First-principles data

hydrogen interstitial (H_i) in a-In-Ga-Zn-O with In:Ga:Zn = 2:1:2, model 4 (161 atoms/cell), Fermi level at EC, reservoir ½H2; HSE06 (relaxed in HSE06) (remark: a learned potential made the glass; not checked against measurements); formation energy at the most stable site (charge -1, counting only the hydride at -1): 0.82 eV